DFT results

1. a-In–Ga–Zn–O with cation ratio In:Ga:Zn = 2:1:3, In atom (neighbours O at 2.07, 2.12, 2.12 and 2.19 Å; H at 1.77 Å; nearest metal Zn at 2.86 Å; 1.77 Å from the defect) at interstitial H (charge -1; as H on metal; nearest metals In at 1.8 Å, Zn at 2.4 Å, Zn at 2.5 Å, In at 2.8 Å and Zn at 3.0 Å): HSE06 ΔSCF on r2SCAN geometries (remark: not checked against measurements; a learned potential made the glass; usually not the lowest form at this charge; without the cell's charged background, about 0.2 eV higher per unit of positive charge) core-level In 3d binding-energy shift (relative to its element's mean in the defect-free film) -0.35 eV
2. amorphous In-Ga-Zn oxide (In:Ga:Zn = 1:3:2), In atom (with a share of the trapped electrons; neighbours O at 2.17, 2.24, 2.31, 2.40 and 2.61 Å; nearest metal Zn at 2.62 Å; 2.95 Å from the defect) at interstitial H (charge -1; as a hydroxyl; nearest metals Zn at 2.4 Å, Ga at 2.4 Å, In at 2.7 Å, Zn at 2.8 Å and Zn at 2.8 Å): r2SCAN ΔSCF (remark: not checked against measurements; a learned potential made the glass; metals trap two of the electrons, and in HSE06 such forms are almost never as stable as charge +1; without the cell's charged background, about 0.2 eV higher per unit of positive charge) core-level In 3d binding-energy shift (relative to its element's mean in the defect-free film) -0.58 eV
3. a-In–Ga–Zn–O with cation ratio In:Ga:Zn = 4:1:1, In atom (with a share of the trapped electrons; neighbours O at 2.18, 2.22, 2.24 and 2.45 Å; nearest metal Ga at 2.68 Å; 1.72 Å from the defect) at an O vacancy holding one H (charge -1; as H on metal; the missing O was bonded to 1 In and 2 Ga; nearest metals Ga at 1.6 Å, In at 1.7 Å, Ga at 2.1 Å, In at 3.5 Å and In at 3.6 Å): r2SCAN ΔSCF (remark: not checked against measurements; a learned potential made the glass; it may ionize in a larger cell; metals trap two of the electrons, and in HSE06 such forms are almost never as stable as charge +1; without the cell's charged background, about 0.2 eV higher per unit of positive charge) core-level In 3d binding-energy shift (relative to its element's mean in the defect-free film) -0.33 eV
4. amorphous oxide of In and Ga in the atomic ratio 1:1, In atom (neighbours O at 2.06, 2.10, 2.16 and 2.21 Å; H at 1.80 Å; nearest metal Ga at 3.14 Å; 1.8 Å from the defect) at an O vacancy holding two H (charge 0; as two H on metals; the missing O was bonded to 3 In and 1 Ga; nearest metals In at 1.9 Å, In at 2.1 Å, Ga at 2.4 Å, In at 2.5 Å and In at 3.9 Å): LAK ΔSCF on r2SCAN geometries (remark: not checked against measurements; a learned potential made the glass) core-level In 3d binding-energy shift (relative to its element's mean in the defect-free film) -0.20 eV
5. amorphous oxide of In and Zn in the atomic ratio 2:1, In atom (neighbours O at 2.05, 2.12, 2.14, 2.27 and 2.45 Å; H at 1.87 Å; nearest metal Zn at 3.25 Å; 1.87 Å from the defect) at an O vacancy holding two H (charge +2; as one H on metal and a hydroxyl; the missing O was bonded to 4 In; nearest metals In at 1.9 Å, In at 2.0 Å, In at 2.4 Å, In at 2.6 Å and In at 3.3 Å): HSE06 ΔSCF on r2SCAN geometries (remark: not checked against measurements; a learned potential made the glass; includes a lasting rearrangement of the glass; without the cell's charged background, about 0.2 eV higher per unit of positive charge) core-level In 3d binding-energy shift (relative to its element's mean in the defect-free film) -0.36 eV
6. a-In–Ga–Zn–O with cation ratio In:Ga:Zn = 1:3:6, In atom (with a share of the trapped electrons; neighbours O at 2.06, 2.11 and 2.18 Å; nearest metal Ga at 2.63 Å; 1.62 Å from the defect) at an O vacancy (charge 0; the missing O was bonded to 1 In, 1 Ga and 2 Zn; nearest metals In at 1.6 Å, Ga at 1.9 Å, Zn at 2.1 Å, Zn at 2.1 Å and Zn at 3.5 Å): r2SCAN ΔSCF (remark: not checked against measurements; a learned potential made the glass) core-level In 3d binding-energy shift (relative to its element's mean in the defect-free film) 0.14 eV
7. amorphous oxide of In and Ga in the atomic ratio 2:1, In atom (neighbours O at 2.13, 2.16, 2.19 and 2.20 Å; H at 1.83 Å; nearest metal Ga at 3.04 Å; 1.82 Å from the defect) at an O vacancy holding one H (charge -1; as H on metal; the missing O was bonded to 4 In; nearest metals In at 2.0 Å, In at 2.2 Å, In at 2.4 Å, In at 2.6 Å and Ga at 3.4 Å): LAK ΔSCF on r2SCAN geometries (remark: not checked against measurements; a learned potential made the glass; it may ionize in a larger cell; metals trap two of the electrons, and in HSE06 such forms are almost never as stable as charge +1; includes a lasting rearrangement of the glass; without the cell's charged background, about 0.2 eV higher per unit of positive charge) core-level In 3d binding-energy shift (relative to its element's mean in the defect-free film) 0.62 eV
8. amorphous-phase In2O3, In atom (neighbours O at 2.09, 2.13, 2.13, 2.16, 2.41 and 2.62 Å; nearest metal In at 3.06 Å; 2.49 Å from the defect) at an O vacancy (charge +2; the missing O was bonded to 4 In; nearest metals In at 2.3 Å, In at 2.5 Å, In at 2.5 Å, In at 2.7 Å and In at 3.7 Å): LAK ΔSCF on r2SCAN geometries (remark: not checked against measurements; a learned potential made the glass; without the cell's charged background, about 0.2 eV higher per unit of positive charge) core-level In 3d binding-energy shift (relative to its element's mean in the defect-free film) 0.43 eV
9. a-In–Ga–Zn–O with cation ratio In:Ga:Zn = 5:1:3, In atom (neighbours O at 2.04, 2.20, 2.21, 2.35 and 2.43 Å; H at 1.89 Å; nearest metal Zn at 3.18 Å; 1.89 Å from the defect) at an O vacancy with one H 3.7 Å away (charge +1; as H on metal; the missing O was bonded to 3 In and 1 Zn; the metals nearest to the vacant site are Zn at 1.6 Å, In at 2.1 Å, In at 2.6 Å, Zn at 3.0 Å and In at 3.0 Å): r2SCAN ΔSCF (remark: not checked against measurements; a learned potential made the glass; without the cell's charged background, about 0.2 eV higher per unit of positive charge) core-level In 3d binding-energy shift (relative to its element's mean in the defect-free film) 0.15 eV
10. a-In–Ga–Zn–O with cation ratio In:Ga:Zn = 10:1:1, In atom (neighbours O at 2.09, 2.17, 2.19, 2.21, 2.25 and 2.30 Å; nearest metal In at 3.12 Å; 2.39 Å from the defect) at interstitial H (charge +1; as a hydroxyl; nearest metals In at 2.4 Å, In at 2.6 Å, In at 2.7 Å, In at 2.8 Å and In at 3.1 Å): r2SCAN ΔSCF (remark: not checked against measurements; a learned potential made the glass; without the cell's charged background, about 0.2 eV higher per unit of positive charge) core-level In 3d binding-energy shift (relative to its element's mean in the defect-free film) 0.25 eV
11. amorphous HfO2 on amorphous In2O3, In atom (bonded to 5 O at 2.07 to 2.43 Å; 2.5 Å from the defect's centre; 3.1 Å into the amorphous In2O3 from the interface) at an O vacancy (charge +2; 1.3 Å into the amorphous In2O3 from the interface) in a stack: PBEsol ΔSCF on HSE06 geometries (remark: atoms' shifts narrowly missed their lab check; one small model of the interface; includes a wider rearrangement of the stack) core-level In 3d binding-energy shift (relative to the mean line inside the amorphous In2O3 without the defect) 0.51 eV, initial-state part of the In 3d shift (relative to the mean line inside the amorphous In2O3 without the defect) 0.56 eV, final-state (screening) part of the In 3d shift (relative to the mean line inside the amorphous In2O3 without the defect) -0.05 eV
12. a-In–Ga–Zn–O with cation ratio In:Ga:Zn = 2:1:2, In atom (neighbours O at 2.12, 2.18, 2.21, 2.23, 2.24 and 2.31 Å; nearest metal Ga at 3.11 Å), defect-free, quenched sample 6: HSE06 ΔSCF on r2SCAN geometries (remark: not checked against measurements; a learned potential made the glass) core-level In 3d binding-energy shift (relative to its element's mean in the defect-free film) 0.13 eV
13. amorphous-phase InGaZnO4, In atom (with a share of the trapped electrons; neighbours O at 2.14, 2.18, 2.30 and 2.32 Å; nearest metal Ga at 2.61 Å; 1.52 Å from the defect) at an O vacancy with one H 2.6 Å away (charge -1; as H on metal; the missing O was bonded to 1 In, 1 Ga and 1 Zn; the metals nearest to the vacant site are In at 1.5 Å, Ga at 1.6 Å, Ga at 2.6 Å, Ga at 3.5 Å and Ga at 3.6 Å): HSE06 ΔSCF on r2SCAN geometries (remark: not checked against measurements; a learned potential made the glass; the structure isn't a minimum in HSE06; metals trap two of the electrons, and in HSE06 such forms are almost never as stable as charge +1; without the cell's charged background, about 0.2 eV higher per unit of positive charge) core-level In 3d binding-energy shift (relative to its element's mean in the defect-free film) -0.53 eV
14. amorphous SiO2 on amorphous InGaZnO4 (model 2), In atom (bonded to 5 O at 2.07 to 2.48 Å and 1 N at 2.12 Å; bonded to the added N; 0.3 Å into the amorphous InGaZnO4 from the interface) at an O vacancy with added N (charge +1; 1.6 Å into the amorphous SiO2 from the interface) in a stack: PBEsol ΔSCF on HSE06 geometries (remark: atoms' shifts narrowly missed their lab check; one small model of the interface) core-level In 3d binding-energy shift (relative to the same atom without the defect) 0.26 eV, initial-state part of the In 3d shift (relative to the same atom without the defect) 0.37 eV, final-state (screening) part of the In 3d shift (relative to the same atom without the defect) -0.11 eV
15. amorphous oxide of In and Ga in the atomic ratio 1:2, In atom (with a share of the trapped electrons; neighbours O at 2.11, 2.13, 2.15, 2.56 and 2.64 Å; nearest metal Ga at 2.71 Å; 1.66 Å from the defect) at an O vacancy (charge 0; the missing O was bonded to 1 In and 2 Ga; nearest metals Ga at 1.6 Å, In at 1.7 Å, Ga at 1.9 Å, Ga at 3.0 Å and Ga at 3.4 Å): LAK ΔSCF on r2SCAN geometries (remark: not checked against measurements; a learned potential made the glass) core-level In 3d binding-energy shift (relative to its element's mean in the defect-free film) -0.03 eV
16. amorphous oxide of In and Zn in the atomic ratio 1:3, In atom (with a share of the trapped electrons; neighbours O at 2.10, 2.13, 2.26, 2.36 and 2.36 Å; nearest metal Zn at 3.00 Å; 2.18 Å from the defect) at an O vacancy (charge 0; the missing O was bonded to 2 In and 2 Zn; nearest metals Zn at 1.8 Å, In at 2.2 Å, In at 2.2 Å, Zn at 2.4 Å and Zn at 3.1 Å): LAK ΔSCF on r2SCAN geometries (remark: not checked against measurements; a learned potential made the glass; it may ionize in a larger cell) core-level In 3d binding-energy shift (relative to its element's mean in the defect-free film) 0.09 eV
17. amorphous oxide of In and Ga in the atomic ratio 1:5, In atom (neighbours O at 2.07, 2.09, 2.16, 2.26, 2.27 and 2.36 Å; nearest metal Ga at 2.91 Å), defect-free, quenched sample 3: HSE06 ΔSCF on r2SCAN geometries (remark: not checked against measurements; a learned potential made the glass) core-level In 3d binding-energy shift (relative to its element's mean in the defect-free film) -0.13 eV
18. a-In–Ga–Zn–O with cation ratio In:Ga:Zn = 1:4:1, In atom (with a share of the trapped electrons; neighbours O at 2.17, 2.19, 2.29 and 2.32 Å; nearest metal Zn at 2.57 Å; 4.3 Å from the defect) at interstitial H (charge -1; as a hydroxyl; nearest metals Zn at 2.3 Å, Ga at 2.3 Å, In at 2.5 Å, Ga at 2.8 Å and Ga at 3.0 Å): HSE06 ΔSCF on r2SCAN geometries (remark: not checked against measurements; a learned potential made the glass; metals trap two of the electrons, and in HSE06 such forms are almost never as stable as charge +1; without the cell's charged background, about 0.2 eV higher per unit of positive charge) core-level In 3d binding-energy shift (relative to its element's mean in the defect-free film) -0.62 eV
19. a-In–Ga–Zn–O with cation ratio In:Ga:Zn = 2:3:1, In atom (neighbours O at 2.07, 2.09, 2.19, 2.20 and 2.21 Å; nearest metal Ga at 3.22 Å; 1.98 Å from the defect) at an O vacancy (charge +2; the missing O was bonded to 1 In and 2 Ga; nearest metals Ga at 2.0 Å, In at 2.0 Å, Ga at 3.0 Å, Ga at 3.1 Å and Ga at 3.5 Å): HSE06 ΔSCF on r2SCAN geometries (remark: not checked against measurements; a learned potential made the glass; without the cell's charged background, about 0.2 eV higher per unit of positive charge) core-level In 3d binding-energy shift (relative to its element's mean in the defect-free film) 0.47 eV
20. amorphous oxide of In and Zn in the atomic ratio 1:1, In atom (neighbours O at 2.07, 2.10, 2.11, 2.13 and 2.24 Å; nearest metal In at 3.07 Å), defect-free, quenched sample 6: r2SCAN ΔSCF (remark: not checked against measurements; a learned potential made the glass) core-level In 3d binding-energy shift (relative to its element's mean in the defect-free film) -0.23 eV
21. a-In–Ga–Zn–O with cation ratio In:Ga:Zn = 3:1:2, metal with a share of the trapped electrons at an O vacancy (charge 0): r2SCAN ΔSCF (remark: not checked against measurements; a learned potential made the glass; some sites may ionize in a larger cell; some sites include a lasting rearrangement of the glass) core-level In 3d binding-energy shift (relative to its element's mean in the defect-free film, mean over 31 sites where that is In) -0.34 eV, core-level In 3d binding-energy shift (relative to its element's mean in the defect-free film, lowest of 31 sites where that is In) -0.76 eV, core-level In 3d binding-energy shift (relative to its element's mean in the defect-free film, highest of 31 sites where that is In) 0.03 eV, scatter (1σ) of the core-level In 3d binding-energy shift (over 31 sites where that is In) 0.21 eV, core-level In 3d binding-energy shift (relative to its element's mean in the defect-free film, mean over the 6 sites where it's bonded to 3 O) -0.38 eV, core-level In 3d binding-energy shift (relative to its element's mean in the defect-free film, mean over the 14 sites where it's bonded to 4 O) -0.36 eV
22. a-In–Ga–Zn–O with cation ratio In:Ga:Zn = 3:2:1, In atom (with a share of the trapped electrons; neighbours O at 2.13, 2.14, 2.35, 2.37 and 2.48 Å; nearest metal In at 2.98 Å; 5.54 Å from the defect) at interstitial H (charge -1; as a hydroxyl; nearest metals Ga at 2.5 Å, Ga at 2.6 Å, Ga at 2.6 Å, In at 2.8 Å and In at 2.8 Å): HSE06 ΔSCF on r2SCAN geometries (remark: not checked against measurements; a learned potential made the glass; it may ionize in a larger cell; metals trap two of the electrons, and in HSE06 such forms are almost never as stable as charge +1; includes a lasting rearrangement of the glass; without the cell's charged background, about 0.2 eV higher per unit of positive charge) core-level In 3d binding-energy shift (relative to its element's mean in the defect-free film) -0.52 eV
23. amorphous oxide of In and Ga in the atomic ratio 3:1, In atom (with a share of the trapped electrons; neighbours O at 2.08, 2.11, 2.13 and 2.28 Å; nearest metal In at 2.94 Å; 1.83 Å from the defect) at an O vacancy (charge 0; the missing O was bonded to 3 In; nearest metals In at 1.6 Å, In at 1.8 Å, In at 2.3 Å, Ga at 3.6 Å and In at 3.8 Å): LAK ΔSCF on r2SCAN geometries (remark: not checked against measurements; a learned potential made the glass) core-level In 3d binding-energy shift (relative to its element's mean in the defect-free film) -0.42 eV
24. amorphous oxide of In and Zn in the atomic ratio 5:1, In atom (neighbours O at 2.14, 2.15, 2.16 and 2.26 Å; H at 1.79 Å; nearest metal Zn at 3.04 Å; 1.79 Å from the defect) at an O vacancy holding one H (charge +1; as H on metal; the missing O was bonded to 4 In; nearest metals In at 2.0 Å, In at 2.4 Å, In at 2.4 Å, In at 2.9 Å and In at 3.4 Å): r2SCAN ΔSCF (remark: not checked against measurements; a learned potential made the glass; without the cell's charged background, about 0.2 eV higher per unit of positive charge) core-level In 3d binding-energy shift (relative to its element's mean in the defect-free film) 0.18 eV